- Al2Ga3Y3 in Cmcm: DFT (r2SCAN) ρλ along the worst axis 40.1 ×10⁻¹⁶ Ω m², charge-current spin polarization P_j 8 %
- ordered Ta0.5Nb0.5Si2 in C2/m: DFT (r2SCAN) ρλ along the worst axis 16.4 ×10⁻¹⁶ Ω m²
- FeMo3V4 in P4/mmm: DFT (r2SCAN) ρλ along the worst axis 23.1 ×10⁻¹⁶ Ω m²
- GaPt2Mg3Li2 in P-4m2: DFT (r2SCAN) ρλ along the worst axis 16.4 ×10⁻¹⁶ Ω m²
- Ga4Pd8La in I4/mmm: DFT (r2SCAN) ρλ along the worst axis 14.8 ×10⁻¹⁶ Ω m²
- SnGa5Zn in P4/mmm: DFT (r2SCAN) ρλ along the worst axis 9.04 ×10⁻¹⁶ Ω m²
- Pt2MgSc in Cmmm: DFT (r2SCAN) ρλ along the worst axis 32.0 ×10⁻¹⁶ Ω m²
- AuIr2Ta2 in P4/mbm: DFT (r2SCAN) ρλ along the worst axis 16.7 ×10⁻¹⁶ Ω m²
- ZnRh4Hf3 in P4/mmm: DFT (r2SCAN) ρλ along the worst axis 21.7 ×10⁻¹⁶ Ω m²
- Ni7Ge4 in Imm2: DFT (r2SCAN) ρλ along the worst axis 17.6 ×10⁻¹⁶ Ω m²
- PdMg2Si2 in C2/m: DFT (r2SCAN) ρλ along the worst axis 26.6 ×10⁻¹⁶ Ω m²
- Ir2RhHf4 in R-3m: DFT (r2SCAN) ρλ along the worst axis 15.5 ×10⁻¹⁶ Ω m²
- Au6BaSb2 in P4/mmm: DFT (r2SCAN) ρλ along the worst axis 24.7 ×10⁻¹⁶ Ω m²
- Al16Pt3Sc4 in P4/mmm: DFT (r2SCAN) ρλ along the worst axis 58.2 ×10⁻¹⁶ Ω m²
- Bi2Eu in I4_1/amd: r²SCAN+rVV10 ρλ along the worst axis 99.1 ×10⁻¹⁶ Ω m²
- Au5Ni2La5 in C2/m: DFT (r2SCAN) ρλ along the worst axis 32.3 ×10⁻¹⁶ Ω m²
- YNi2Pt3 in P6/mmm: DFT (r2SCAN) ρλ along the worst axis 11.7 ×10⁻¹⁶ Ω m²
- V6BP2 in P-62m: DFT (r2SCAN) ρλ along the worst axis 24.3 ×10⁻¹⁶ Ω m²
- AlNi5As2 in Immm: DFT (r2SCAN) ρλ along the worst axis 17.4 ×10⁻¹⁶ Ω m²
- ScAgAs2 in P4/nmm: DFT (r2SCAN) ρλ along the worst axis 82.9 ×10⁻¹⁶ Ω m²
- CoAlAm3S7 in P63: DFT (r2SCAN) ρλ along the worst axis 140 ×10⁻¹⁶ Ω m², charge-current spin polarization P_j 100 %
- Pt14WNb in P4/mmm: DFT (r2SCAN) ρλ along the worst axis 17.9 ×10⁻¹⁶ Ω m²
- Ti2Zr2N3 in C2/m: DFT (r2SCAN) ρλ along the worst axis 18.3 ×10⁻¹⁶ Ω m²
- In2PtTi in Cmcm: DFT (r2SCAN) ρλ along the worst axis 50.8 ×10⁻¹⁶ Ω m²
- La2Pd3Ga4Ge in P-4m2: DFT (r2SCAN) ρλ along the worst axis 40.4 ×10⁻¹⁶ Ω m²
- Au2Ga in P21/m: DFT (r2SCAN) ρλ along the worst axis 13.1 ×10⁻¹⁶ Ω m²
- Pt3Pd4Mo in Pmmn: DFT (r2SCAN) ρλ along the worst axis 16.3 ×10⁻¹⁶ Ω m²
- In4NiMg in Cmcm: DFT (r2SCAN) ρλ along the worst axis 22.0 ×10⁻¹⁶ Ω m²
- ordered Ba1.5Sr0.5Zn in P4/mmm: DFT (r2SCAN) ρλ along the worst axis 51.0 ×10⁻¹⁶ Ω m², charge-current spin polarization P_j 6 %
- Y6ZnSe4 in Cmcm: r²SCAN+rVV10 ρλ along the worst axis 33.9 ×10⁻¹⁶ Ω m²
- PaCd3Na4O8 in R-3m: DFT (r2SCAN) ρλ along the worst axis 957 ×10⁻¹⁶ Ω m², charge-current spin polarization P_j -100 %
- Pt6MnLa2B in R-3m: DFT (r2SCAN) ρλ along the worst axis 47.1 ×10⁻¹⁶ Ω m²